Simulation summary

Task: estimate the r2SCAN+rVV10 with independent particles and HSE06's gap, at 2000 nm result for Pd3BrCl5 (space group P-1, No. 2) (gap: HSE06, wavelength: 2000, thickness: 500).
Answer: index of refraction at 2000 nm 2.21 and optical anisotropy Δn (2000 nm) 0.640